VSnO2 [#166], In-for-Sn substitution, 1/7 substitution by GGA-PBEsol -> electronic density of states near the Fermi level (within about 0.4 eV) 0.691 states/eV per atom, spin polarization near the Fermi level 81.38 %, maximum site-projected spin moment 1.496 μB
Ca4Al2N [#141], (110) face, 6.8 Å thick film by LDA -> work function 2.65 eV